Formula & Space group & Case & Method & Remark & Result \\
\hline
β-silicon nitride & - & complex of magnesium replacing silicon and boron replacing silicon & DFT-r2SCAN & - & E_bind (> 0 is attractive) for B_Si× + Mg_Si× -> (B_Si-Mg_Si)× 0.42 eV; E_bind (> 0 is attractive) for B_Si′ + Mg_Si′ -> (B_Si-Mg_Si)′′ 0.10 eV; E_bind (> 0 is attractive) for B_Si′ + Mg_Si′′ -> (B_Si-Mg_Si)′′′ -1.07 eV \\
alpha-Al2O3 & R-3c & Ga on Al's site next to Mg on Al's site & DFT-HSE06 & - & E_bind (> 0 is attractive) for EF at the VBM 0.05 eV; E_bind (> 0 is attractive) for EF at midgap 0.01 eV; E_bind (> 0 is attractive) for neutral pair from neutral constituents 0.03 eV \\
hexagonal boron nitride & - & complex of a hydrogen interstitial defect and a boron-on-nitrogen antisite defect & DFT-HSE06 & - & E_bind (> 0 is attractive) for B_N× + Hᵢ• -> (B_N-Hᵢ)• 0.45 eV; E_bind (> 0 is attractive) for B_N′ + Hᵢ• -> (B_N-Hᵢ)× 2.89 eV; E_bind (> 0 is attractive) for B_N× + Hᵢ′ -> (B_N-Hᵢ)′ 2.82 eV \\
bixbyite indium oxide & - & complex of hafnium replacing indium and fluorine replacing oxygen & PBE0 & - & E_bind (> 0 is attractive) for F_O• + Hf_In• -> (F_O-Hf_In)•• -0.49 eV \\
HfZrO4 & Pc & Ga on Hf's site next to Sc on Hf's site, an ordered alloy & PBE0 & - & E_bind (> 0 is attractive) for Ga_Hf′ + Sc_Hf′ -> (Ga_Hf-Sc_Hf)′′ -0.12 eV \\
monoclinic zirconia & No. 14 & complex of strontium replacing zirconium and strontium replacing zirconium & DFT-HSE06 & the host may rearrange around Sr_Zr–Sr_Zr(0); the host may rearrange around Sr_Zr(0) & E_bind (> 0 is attractive) for neutral pair from neutral constituents 1.41 eV \\
m-hafnium oxide & - & complex of sulfur replacing oxygen and aluminum replacing hafnium & PBE0 & Al_Hf–S_O(+7) has rearranged away from the named sites; the host may rearrange around Al_Hf–S_O(+7); Al_Hf–S_O(+7) may not be converged; the host may rearrange around Al_Hf(+1); the host may rearrange around S_O(+6); S_O(+6) may not be converged; a level of Al_Hf–S_O may be missing & E_bind (> 0 is attractive) for Al_Hf• + S_O•••••• -> (Al_Hf-S_O)••••••• 3.65 eV \\
wurtzite GaN & P63mc & C on Ga's site next to C on N's site & DFT-HSE06 & - & E_bind (> 0 is attractive) for EF at midgap 1.44 eV; E_bind (> 0 is attractive) for EF at the CBM 1.44 eV; E_bind (> 0 is attractive) for neutral pair from neutral constituents 3.85 eV \\